Simulation summary

When Co2 O35 Sc2 Sr15 Ti6(001) (P-1) is calculated with r2SCAN (remark: on (001), C next to Sr, H to O and Sr), the Ea(CH4(g) dissociative adsorption, this run's XC functional) is 0.55 eV, the activation barrier Ea for CH4(ads) dissociation with the exchange-correlation functional employed is 0.70 eV and the energy of the CH4 splitting transition state in the functional used for this attempt is 0.55 eV.